Simulation summary

compound & space group & case & theory & remark & result & experiment \\
\hline
WC-type ZrTe & - & - & r2SCAN+rVV10 & - & average DOS within approximately ±0.4 eV of the Fermi level 0.225 states/eV per atom & - \\
VZrTa$_{10}$ & C2/m & - & mBEEF & - & average DOS within approximately ±0.4 eV of the Fermi level 1.403 states/eV per atom & - \\
HfAuAl & Amm2 & - & DFT-PBEsol & doubtful: it relaxed to a cell whose proportions differ from the given one's by over 8% & average DOS within approximately ±0.4 eV of the Fermi level 0.533 states/eV per atom; highest Gamma-point phonon wavenumber of the calculated cell 346.7 1/cm & - \\
InPdNb$_2$Hf$_2$ & Pm & - & WC & - & average DOS within approximately ±0.4 eV of the Fermi level 0.847 states/eV per atom & - \\
PbRh$_2$Y$_2$Si & Imma & - & WC & - & average DOS within approximately ±0.4 eV of the Fermi level 0.732 states/eV per atom & - \\
Zr$_2$S & Cmcm & - & DFT-r2SCAN & - & average DOS within approximately ±0.4 eV of the Fermi level 0.480 states/eV per atom & - \\
LaCaBa$_{10}$ & I4/mmm & - & mBEEF & - & average DOS within approximately ±0.4 eV of the Fermi level 1.552 states/eV per atom & - \\
GaCu$_2$Ba & C2/m & - & HISS & doubtful & average DOS within approximately ±0.4 eV of the Fermi level 0.474 states/eV per atom & - \\
Cu3Ag3O2 & P1 & - & DFT-r2SCAN & - & average DOS within approximately ±0.4 eV of the Fermi level 0.259 states/eV per atom; highest Gamma-point phonon wavenumber of the calculated cell 474.9 1/cm; mixing enthalpy with respect to P$\bar{3}$1m Ag$_3$O and P$\bar{3}$1m Cu$_3$O 25.80 meV per atom & - \\
Pd$_2$Nb & Fmmm & - & SOGGA & - & average DOS within approximately ±0.4 eV of the Fermi level 0.657 states/eV per atom & - \\
Ti2MoWGe4Si4 & C222 & - & BLYP+SOC & - & average DOS within approximately ±0.4 eV of the Fermi level 0.383 states/eV per atom & - \\
ordered Fe$_3$Al$_{0.5}$Ga$_{0.5}$Si$_2$ & I4/mmm & - & rMGGAC & - & average DOS within approximately ±0.4 eV of the Fermi level 0.534 states/eV per atom & - \\
Fe$_2$BiLaO$_6$ & R32 & - & DFT-PBEsol & - & average DOS within approximately ±0.4 eV of the Fermi level 0.579 states/eV per atom; electron spin polarization in an energy window around E$_F$ -61.96 %; maximum spin magnetic moment on a single atom 2.568 Bohr magnetons & - \\
L12 CoNi$_3$ & Pm$\bar{3}$m & - & DFT-PBEsol & - & average DOS within approximately ±0.4 eV of the Fermi level 1.373 states/eV per atom; electron spin polarization in an energy window around E$_F$ -72.76 %; maximum spin magnetic moment on a single atom 1.700 Bohr magnetons & CoNi3 (Fm-3m): ordered moment = 1.9 μB (for Co, neutron diffraction) \\
HfGeSe$_4$ & I4$_1$/a & [100] axis strained uniaxially by +1.2% & r2SCAN+D3(BJ) & - & average DOS within approximately ±0.4 eV of the Fermi level 0.239 states/eV per atom & - \\
ordered HfTa$_{0.5}$Nb$_{0.5}$Ge & Immm & - & DFT-r2SCAN & - & average DOS within approximately ±0.4 eV of the Fermi level 0.443 states/eV per atom & - \\
SrSi$_2$ & P6$_3$/mmc & - & DFT (LDA) & - & average DOS within approximately ±0.4 eV of the Fermi level 0.367 states/eV per atom & - \\
W$_3$Nb & P4/mmm & - & LAK & - & average DOS within approximately ±0.4 eV of the Fermi level 0.366 states/eV per atom & - \\
NbScSi & P4/nmm & - & PBEsol+SOC & - & average DOS within approximately ±0.4 eV of the Fermi level 0.786 states/eV per atom & - \\
Ti$_4$ScHf$_3$As$_4$ & I4mm & keeping the Hf$_3$ScTi$_4$P$_4$ lattice & DFT (LDA) & - & average DOS within approximately ±0.4 eV of the Fermi level 0.536 states/eV per atom & - \\
Pd$_3$AgTa$_2$ & Pm & - & DFT-PBEsol & - & average DOS within approximately ±0.4 eV of the Fermi level 0.645 states/eV per atom; modulus of rigidity (Hill average) 76.11 GPa; VRH-averaged elastic modulus E 204.2 GPa; highest Gamma-point phonon wavenumber of the calculated cell 203.6 1/cm; Hill-averaged Poisson ratio 0.341; polycrystalline longitudinal sound velocity 4.755 km s⁻¹ & - \\
ordered HfTe$_{1.5}$Se$_{0.5}$ & Cm & - & r2SCAN+D3(BJ) & - & average DOS within approximately ±0.4 eV of the Fermi level 0.162 states/eV per atom; mixing enthalpy with respect to P$\bar{3}$m1 HfSe$_2$ and P$\bar{3}$m1 HfTe$_2$ 7.497 meV per atom & - \\
CuZnPt$_2$Ba$_4$Sb$_4$ & Imm2 & [001] axis strained uniaxially by -2% & DFT-r2SCAN & - & average DOS within approximately ±0.4 eV of the Fermi level 0.221 states/eV per atom; energy relative to the unstrained structure 3.445 meV per atom; uniaxial normal stress (compression negative) -1.894 GPa & - \\
NbVNi2 & Imma & - & HSE03 & - & average DOS within approximately ±0.4 eV of the Fermi level 0.610 states/eV per atom; modulus of rigidity (Hill average) 70.28 GPa; VRH-averaged elastic modulus E 189.9 GPa; highest Gamma-point phonon wavenumber of the calculated cell 289.0 1/cm; mixing enthalpy with respect to P4/nmm NbNi and P4/nmm VNi 40.89 meV per atom; Hill-averaged Poisson ratio 0.351 & - \\
Pt$_2$PdZrSc$_2$ & C2/c & - & DFT-r2SCAN & - & average DOS within approximately ±0.4 eV of the Fermi level 0.487 states/eV per atom & - \\
ordered Ba$_{0.5}$Ca$_{0.5}$MgAu$_2$Sn & C222 & - & DFT-r2SCAN & - & average DOS within approximately ±0.4 eV of the Fermi level 0.476 states/eV per atom; highest Gamma-point phonon wavenumber of the calculated cell 234.4 1/cm; mixing enthalpy with respect to I$\bar{4}$m2 BaMgAu$_2$Sn and I$\bar{4}$m2 CaMgAu$_2$Sn 9.037 meV per atom & - \\
AlFe$_2$La$_2$SiC & Cm & - & r2SCAN+rVV10 & - & average DOS within approximately ±0.4 eV of the Fermi level 0.462 states/eV per atom; mixing enthalpy with respect to C2/m La$_2$Fe$_2$Al$_2$C and C2/m La$_2$Fe$_2$Si$_2$C -11.63 meV per atom & - \\
Fe4Co2Al3Si3 & Imm2 & - & DFT-PBEsol & - & average DOS within approximately ±0.4 eV of the Fermi level 0.355 states/eV per atom; modulus of rigidity (Hill average) 149.2 GPa; VRH-averaged elastic modulus E 369.0 GPa; highest Gamma-point phonon wavenumber of the calculated cell 418.4 1/cm; mixing enthalpy with respect to Fm$\bar{3}$m Co$_2$AlSi and Fm$\bar{3}$m Fe$_2$AlSi -37.16 meV per atom; Hill-averaged Poisson ratio 0.237 & - \\
Sc3GaO & Pm-3m & - & rev-vdW-DF2 & - & average DOS within approximately ±0.4 eV of the Fermi level 0.651 states/eV per atom & - \\
InTi$_4$ & Immm & - & DFT (LDA) & - & average DOS within approximately ±0.4 eV of the Fermi level 1.368 states/eV per atom & - \\
Au$_2$B & Pnnm & - & DFT-r2SCAN & - & average DOS within approximately ±0.4 eV of the Fermi level 0.294 states/eV per atom; highest Gamma-point phonon wavenumber of the calculated cell 525.9 1/cm & - \\
FeMn$_2$CrZr$_2$ & C2/m & - & r2SCAN+rVV10 & doubtful & average DOS within approximately ±0.4 eV of the Fermi level 0.752 states/eV per atom; electron spin polarization in an energy window around E$_F$ 12.64 %; maximum spin magnetic moment on a single atom 2.986 Bohr magnetons; mixing enthalpy with respect to R$\bar{3}$m Zr$_2$CrMn$_3$ and R$\bar{3}$m Zr$_2$CrFe$_3$ -142.5 meV per atom & - \\